Simulation summary

According to r2SCAN+U, the (010) surface of AlTi15O32 (Cm) (on: anion) has a CH<sub>3</sub> adsorption energy at an anion site of -1.74 eV. According to r2SCAN meta-GGA, the BiAlSn<sub>6</sub>O<sub>16</sub> (10-1) surface (C2/m) (on: anion) has a CH<sub>3</sub> adsorption energy at an anion site of -1.75 eV.